1. Al₃PAsSb (space group P3m1, No. 156), P-site S, 1 out of 4: DFT (LDA) lattice parameter a 4.073 Å, unit cell dimension c 9.856 Å, avg. dopant–NN distance (4 neighbors) 2.477 Å, ΔV_atom/V_atom -0.168 %
2. bcc tungsten: DFT-PBEsol lattice parameter a 3.152 Å, density 19.49 g/cm3, nearest-neighbor distance averaged over all atoms 2.730 Å, shortest nearest-neighbor distance 2.730 Å [experiment: a = 3.17 Å (bcc), density = 19.3 g/cm³ (cubic)]
3. LiAlGe (space group F-43m), As substituting for Ge, 1 in 16: DFT-r2SCAN lattice parameter a 5.957 Å, avg. dopant–NN distance (8 neighbors) 2.624 Å, ΔV_atom/V_atom -0.202 %
4. ScGaAl₂N₄ (space group Pm, No. 6), Al-site Si (site 2 of 2), 1 out of 8: DFT-PBEsol lattice parameter a 5.130 Å, b 3.206 Å, unit cell dimension c 5.605 Å, avg. dopant–NN distance (4 neighbors) 1.784 Å, ΔV_atom/V_atom -0.367 %
5. Cs₄NCl (space group P4̄3m, No. 215): DFT-PBEsol lattice parameter a 7.175 Å
6. InAlS3 (space group R-3): DFT-PBE lattice parameter a 6.344 Å, unit cell dimension c 17.30 Å
7. InSbTe₃ (space group P1̄, No. 2), In-site Pb, 1 out of 6: PBE+D3(BJ) lattice parameter a 4.260 Å, b 7.395 Å, unit cell dimension c 10.13 Å, avg. dopant–NN distance (6 neighbors) 3.167 Å, ΔV_atom/V_atom 0.720 %
8. ordered Hf₀.₅Zr₀.₅N (space group P6̄m2, No. 187), N-site Se, 25% Se-doped: DFT-PBEsol lattice parameter a 3.224 Å, unit cell dimension c 5.936 Å, avg. dopant–NN distance (6 neighbors) 2.740 Å, ΔV_atom/V_atom 15.49 %